First-principles data

Within r²SCAN, Y6InBiO2 (space group #225) (uniaxial strain ε = +0.5% along [110]) (remark: without LO-TO splitting) is found to have a highest phonon wavenumber at q = 0 (without LO–TO splitting) of 362 cm^-1. Within r²SCAN, SrHfPdAs2 (space group I-4m2) (remark: without LO-TO splitting) is found to have a highest phonon wavenumber at q = 0 (without LO–TO splitting) of 212 cm^-1. Within HSE06, Ta2CdC (space group #194) (remark: without LO-TO splitting) is found to have a highest phonon wavenumber at q = 0 (without LO–TO splitting) of 708 cm^-1. Within r²SCAN, Fe2CoPtNi2 (space group P4mm) (-1.6% biaxial strain in the (110) plane) (remark: without LO-TO splitting) is found to have a highest phonon wavenumber at q = 0 (without LO–TO splitting) of 288 cm^-1.